We ran DFT-r2SCAN on the a-Ga<sub>0.8</sub>Tm<sub>0.2</sub>O<sub>1.5</sub>/GaN heterojunction (remark: a learned potential made the glass) and found that its insulator density is 5.876 g/cm³ and its insulator's optical permittivity is 3.444.